Computed values

Cu Σ19(116) GB with C_i at site 2 and C_Cu at the loose site
functional: PET-MAD (a learned potential)
segregation energy normalised per defect: -1.16 eV
grain-boundary energy γGB: -0.156 J/m2
excess free volume: 0.591 Å

Σ5(210) copper grain boundary with sulfur segregated to interstitial site 1 in a 2-fold supercell
functional: LDA (Quantum ESPRESSO, on a learned potential's structure)
segregation energy normalised per defect: -0.934 eV

(21-30) grain boundary in ruthenium doped substitutionally with sulfur at the site of large local atomic volume
functional: PET-MAD (a learned potential)
segregation energy normalised per defect: -0.349 eV
grain-boundary energy γGB: 1.32 J/m2
excess free volume: 0.800 Å

C-decorated Ru (10-11) grain boundary (interstitial sites 1 and 2 occupied)
functional: PET-MAD (a learned potential)
segregation energy normalised per defect: -0.213 eV
grain-boundary energy γGB: -0.118 J/m2
excess free volume: 0.978 Å